Cr2VTe4 (chromium vanadium telluride) in C2/m, No. 12 / r2SCAN / Cr local moment: 3.32 μ_B / V local moment: 2.45 μ_B
KSbO3-type Bi3Ir3O11 / r2SCAN / shortest Ir–O distance: 1.97 Å / shortest Bi–O distance: 2.24 Å
intermetallic Zr2Zn16In in R3m, No. 160 / r2SCAN / unscreened Drude ħω_p: 3.89 eV / lowest of the three principal unscreened plasma energies: 3.76 eV / lowest-energy plasmon: 13.24 eV / solar absorptance αs (opaque): 41 % / visible light transmittance of a 10 nm film: 15 % / spectral extent of optical hyperbolicity: 0.00 eV
MnFe6Ge6 (manganese iron germanide) in P6/mmm, No. 191 / r2SCAN / C_abs/V of a small sphere in water (400–700 nm): 15 μm²/μm³ / C_abs/V of a small sphere in water (700–1350 nm): 4.8 μm²/μm³